According to PBEsol, a random distribution of W on the Al sublattice of aluminum (space group Fm-3m) (12.0 defects per 100 lattice sites) has a root-mean-square displacement of the atoms from their lattice sites of 0.10 Å and a largest principal strain against the perfect crystal at equal volume (in any cell, uncertain by up to 2 points) of 0.9 %.

According to PBEsol, randomly placed Sb atoms on Si sites in NiSi (space group Pnma) (12.0 per 100 lattice sites, or 24% of the Si sites) (remark: a cell changed shape, which a film might not allow) has a root-mean-square displacement of the atoms from their lattice sites of 0.22 Å and a largest principal strain against the perfect crystal at equal volume (in any cell, uncertain by up to 2 points) of 4.7 %.

According to PBEsol, randomly placed Cu atoms on Mo sites in Mo (space group Im-3m) (3.0 per 100 lattice sites) has a root-mean-square displacement of the atoms from their lattice sites of 0.03 Å and a largest principal strain against the perfect crystal at equal volume (in any cell, uncertain by up to 2 points) of 0.1 %.

According to PBEsol, a random distribution of Ge on the Al sublattice of nickel monoaluminide (space group Pm-3m) (Al-site fraction 50%, overall site fraction 25.0/100) has a root-mean-square displacement of the atoms from their lattice sites of 0.10 Å and a largest principal strain against the perfect crystal at equal volume (in any cell, uncertain by up to 2 points) of 0.7 %.

According to PBEsol, anti-site disordering in AlPt (space group P213) (LRO parameter 0.00, ordered = 1, random = 0) (remark: the lattice partly rebuilt itself on relaxing; a cell changed shape, which a film might not allow; not fully relaxed) has a root-mean-square displacement of the atoms from their lattice sites of 1.14 Å and a largest principal strain against the perfect crystal at equal volume (in any cell, uncertain by up to 2 points) of 9.5 %.